Calculated properties

| compound | space group | case | lab value | theory | remark | surface energy [J/m²] |
|---|---|---|---|---|---|---|
| Pt₂Ca₂Ge (100) | Fdd2 | 9.7 Å thick film | - | HSE | doubtful: it includes the strain energy of another functional's geometry | 1.23 |
| ZnLa₂Ca (110) | P4mm | 10.3 Å thick film | - | rev-vdW-DF2 | doubtful: it includes the strain energy of another functional's geometry | 0.81 |
| PdRuP (110) | F4̄3m | 7.8 Å thick film | - | r²SCAN | - | 1.65 |
| Cu₅Rh (100) | Cmmm | 5.5 Å thick film | - | GGA-PBEsol | - | 2.04 |
| Ag₃Sc₂ (110) | I4/mmm | 9.8 Å thick film | - | LDA | doubtful: it includes the strain energy of another functional's geometry | 1.35 |
| Sc₂Se₃ (010) | P2₁/m | 5.7 Å thick film | - | HSE | - | 0.78 |
| AlTi₄ (100) | Imma | 8.8 Å thick film | - | EAM (force field) | - | 1.16 |
| Ga₂Cu₂ScMg (112̄0) | P3̄m1 | 10.6 Å thick film | - | r2SCAN+D3(BJ) | - | 1.77 |
| Y2ZrN3 | P-3m1 | (10-10) surface, 8.7 Å film | - | GGA-PBEsol | - | 2.48 |
| Au₂RbAsS₄ (010) | I222 | 11.8 Å thick film | - | HSE | - | 0.06 |
| ThNa₂F₆ (101̄0) | P321 | 20.7 Å thick film | - | HSE | - | 0.25 |
| SnNiSb (0001) | R3̄m | 7.0 Å thick film | - | LDA | - | 0.57 |
| Ga₂Sc₄O (100) | I4/mmm | 4.2 Å thick film | - | r2SCAN+D3(BJ)-ATM | - | 1.48 |
| FeRuSi (100) | Cmcm | 7.6 Å thick film | - | HSE | doubtful: it includes the strain energy of another functional's geometry | 2.07 |
| PtCs₂F₄Cl₂ (100) | I4/mmm | 7.0 Å thick film | - | HSE | - | 0.13 |
| La₆PS₅ (010) | C2/m | 18.6 Å thick film | - | GGA-PBEsol | - | 1.05 |
| MnRaSbF (101) | P4/nmm | 8.2 Å thick film | - | r²SCAN | not the ground state; doubtful | 0.58 |
| HfCu2 | I4/mmm | (110) surface, 6.9 Å film | - | GGA-PBEsol | - | 1.72 |
| Heusler ScCu2Ga | Fm-3m | (110) surface, 10.8 Å film | - | HSE | doubtful: it includes the strain energy of another functional's geometry | 1.53 |
| NiRhSi₄ (112̄0) | R3̄m | 5.8 Å thick film | - | r²SCAN | - | 1.47 |
| TiNb2Mo | Fm-3m | (110) surface, 6.8 Å film | - | r2SCAN+SOC | doubtful: it includes the strain energy of another functional's geometry | 2.29 |
| NbRu3 | P63/mmc | (0001) surface, 4.3 Å film | - | rMS-RPBEl | doubtful: it includes the strain energy of another functional's geometry | 2.33 |
| GaAgV₄C₂ (112̄0) | P6̄m2 | 5.8 Å thick film | - | GGA-PBEsol | - | 2.90 |
| Ta4NbW | P4/mmm | (110) surface, 4.6 Å film | - | HSE | doubtful: it includes the strain energy of another functional's geometry | 2.72 |
| Al₃RhIr₂Hf₃ (101̄0) | P6̄2m | 18.6 Å thick film | - | r2SCAN+rVV10 | - | 2.65 |
| anatase-type ZrO₂ (110) | - | 4.2 Å thick film | ZrO2 (amorphous): mean surface energy = 0.7 J/m² (surface enthalpy, derived from experimental data) | MACE-MPA-0 (machine-learned potential) | - | 1.56 |
| MoAl4 | I4/m | (100) surface, 9.8 Å film | - | r²SCAN | - | 1.95 |
| Bi₂PtNi (112̄0) | P3̄m1 | 10.7 Å thick film | - | HSE | doubtful: it includes the strain energy of another functional's geometry | 0.73 |
| Pd₇Pt₃ (100) | C2/m | 20.6 Å thick film | - | EAM (force field) | - | 2.29 |
| Mg2HfO4 | C2/m | (100) surface, 15.8 Å film | - | rev-vdW-DF2 | doubtful: it includes the strain energy of another functional's geometry | 0.86 |
| PdMn₂Hf₃ (110) | P4/mmm | 6.7 Å thick film | - | GGA-PBEsol | - | 2.28 |
| Al₂Sc₂La (100) | P4/mbm | 4.3 Å thick film | - | HISS+SOC | doubtful: it includes the strain energy of another functional's geometry | 1.39 |